α-cristobalite SiO₂(101) surface with 4.9 single silanol groups/nm², reaction O-Sn(NMe2)3* + H2 → O-SnH(NMe2)2* + HNMe2 (co-reactant's ligand exchange; following O-H* + Sn(NMe2)4 → O-Sn(NMe2)3* + HNMe2; the grafted Sn is bonded to one O of the surface), in-plane supercell area of 1.63 nm² by r2SCAN+rVV10 (remark: this method missed its lab check on barriers) => ΔE‡ relative to the adsorbed reactants 0.74 eV, transition-state energy relative to the separated reactants 0.63 eV, reverse activation energy relative to the adsorbed products 1.30 eV, maximum rise in energy from any state to a later one on the full reaction and desorption profile 0.74 eV
Ge(111) surface covered with adsorbed hydrogen, reaction GeCl2(g) + H* → GeHCl2* (insertion in a surface bond) at a surface Ge atom, A = 1.25 nm² per surface cell by rev-vdW-DF2//r2SCAN+rVV10 (remark: not checked against measurements) => activation energy with respect to the adsorbed reactant 1.06 eV, transition-state energy relative to the separated reactants 0.59 eV, backward reaction barrier 1.42 eV, energetic span of the reaction path (largest rise from any state to a later one) 1.06 eV
OH-Si(111) (every atop Si site bearing one OH), etch step (*Si)3Si(OH) + H2O(g) → (*Si)2Si(OH)2 + *SiH (H2O breaking the Si-Si back bond), simulation cell of 1.15 nm² by HSE06-D3(BJ)//r2SCAN+rVV10 with a CCSD(T) cluster correction (remark: r2SCAN+rVV10 missed its lab check on barriers) => reaction barrier measured from the adsorbed initial state 2.12 eV, transition-state energy relative to the separated reactants 1.38 eV, ΔE‡_rev 1.78 eV
β-Si₃N₄(0001) surface terminated with 6.0 F and 6.0 NH per nm², ligand transfer F* + SOCl2 → Cl* + SOFCl, which hands Cl to a top Si atom (originally bonded to 3 N and 1 F), surface area of 1.50 nm² per cell by RPBE//r2SCAN+rVV10 (remark: r2SCAN+rVV10 missed its lab check on barriers; a lower path may exist) => reaction barrier with respect to the adsorbed reactant 3.03 eV, transition-state energy relative to the separated reactants 3.26 eV, reverse activation energy from the adsorbed products 2.27 eV, effective activation energy E_a,eff (largest uphill climb from any state to a later one, desorption included) 3.26 eV